{"formula": "Ba2Zn2SiPb", "sg": "P-6m2", "xc": "DFT (r2SCAN)", "formation energy from the elements [eV atom⁻¹]": -0.48}
{"formula": "La4SiGeS2", "sg": "I-4m2", "xc": "hybrid DFT (HSE06)", "cell volume per atom [Å^3/atom]": 28.0}
{"formula": "PbAt2", "sg": "P63mc", "case": "+2.4% uniaxial strain along [11-20]", "xc": "DFT (LDA)", "E_strained − E_unstrained [meV atom⁻¹]": 1.595, "σ (uniaxial, tension positive) [GPa]": 0.506}
{"formula": "Sc2AsSe", "sg": "P4/mmm", "xc": "DFT (PBEsol)", "compression modulus [GPa]": 93}
{"formula": "TiAg3", "sg": "P63/mmc", "case": "+2% biaxial strain in the (0001) plane", "xc": "DFT (r2SCAN)", "remark": "doubtful", "cell volume per atom [Å^3/atom]": 17.7}
{"formula": "Al2Si2AsP", "sg": "Cm", "xc": "GW (G₀W₀@r²SCAN)", "calculated E_gap [eV]": 1.72}
{"formula": "ZnHg4Se2Te3", "sg": "I-4m2", "xc": "hybrid DFT (HSE06)", "cell volume per atom [Å^3/atom]": 31.6}
{"formula": "HfZrSe2Te2", "sg": "Cm", "case": "biaxial ε∥ = +1.5%, (100) plane", "xc": "r²SCAN+D3(BJ)", "longest Zr–neighbour distance in the first coordination sphere [Å]": 2.920, "strain along the (100) plane normal [%]": -0.745}
{"formula": "wurtzite beryllium oxide", "sg": "P6_3mc", "case": "+4.5% shear deformation between [1-100] and [11-20]", "xc": "r²SCAN+D3(BJ)-ATM", "static dielectric constant ε0": 6.9, "observed": "unstrained BeO (P63mc): static permittivity 6.6 (microwave)"}
{"formula": "Au2AgPd2Sn", "sg": "P-4m2", "case": "on the lattice of Au2AgIn2Sn", "xc": "BEEF-vdW", "electronic density of states near the Fermi level (within about 0.2 eV) [states/eV per atom]": 0.485}
{"formula": "CuAl4Si", "sg": "R-3m", "case": "keeping the PtAl4Si lattice", "xc": "hybrid DFT (HSE06)", "calculated E_gap [eV]": 0.00}
{"formula": "monoclinic Cu2SiS3", "xc": "DFT (r2SCAN)", "cell volume per atom [Å^3/atom]": 17.4}
{"formula": "Ge4SSe2Te", "sg": "P2/m", "xc": "SevenNet-0 (machine-learned potential)", "remark": "without LO-TO splitting", "highest-frequency Γ mode without LO–TO splitting [cm^-1]": 164}
{"formula": "Rb2PtSe2", "sg": "Immm", "case": "(100) biaxial strain, ε∥ = +3.6%, ε⊥ = 0", "xc": "PET-OMat-S (machine-learned potential)", "remark": "without LO-TO splitting", "highest-frequency Γ mode without LO–TO splitting [cm^-1]": 197}
{"formula": "Cu2Al", "sg": "Fm-3m", "case": "keeping the Au2Al lattice", "xc": "optB88-vdW", "calculated E_gap [eV]": 0.00}
{"formula": "TaMo4N5", "sg": "Amm2", "xc": "MACE-MPA-0 (machine-learned potential)", "remark": "without LO-TO splitting", "highest-frequency Γ mode without LO–TO splitting [cm^-1]": 612}
{"formula": "LuSeF", "sg": "P4/nmm", "xc": "hybrid DFT (HSE06)", "calculated Eg^dir [eV]": 1.992}
{"formula": "chalcopyrite-type zinc tin antimonide", "xc": "PET-OMAD-S (machine-learned potential)", "cell volume per atom [Å^3/atom]": 30.9}
{"formula": "Co4Al5Si3", "sg": "P-43m", "xc": "DFT (LDA)", "formation energy from the elements [eV atom⁻¹]": -0.46}
{"formula": "LaPd2SbAs", "sg": "Cmcm", "xc": "DFT (r2SCAN)", "electronic density of states near the Fermi level (within about 0.2 eV) [states/eV per atom]": 0.305}
{"formula": "Zn6S3Se2Te", "sg": "P3m1", "xc": "hybrid DFT (HSE06)", "me* [m0]": 0.17}
{"formula": "LaLuTa2O8", "sg": "C2", "xc": "DFT (PBEsol)", "compression modulus [GPa]": 156}
{"formula": "SrCd5O6", "sg": "C2/m", "xc": "MACE-MPA-0+D3(BJ) (machine-learned potential)", "cell volume per atom [Å^3/atom]": 13.8}
{"formula": "LiBGeO4", "sg": "I-4", "xc": "MACE-MPA-0+D3(BJ) (machine-learned potential)", "formation energy from the elements [eV atom⁻¹]": -2.29}